Calculated properties

According to r2SCAN on r2SCAN+rVV10 geometries, a surface Mo atom (bonded to 10 Mo, and to F of the adsorbate; level with the adsorbate-free surface's top heavy atom; one of 4 alike) beside reacted F2 (split into 2 × F (on Mo)) on clean Mo(110) surface (coverage 0.89 per nm²) (remark: other products may be lower) has an initial-state Bader charge of Mo (no core hole) of 0.20 e, a Bader charge on core-ionised Mo, counting the hole's positive charge of -0.22 e and a max–min spread in initial-state Mo 3d5/2 chemical shifts among like atoms of 0.09 eV.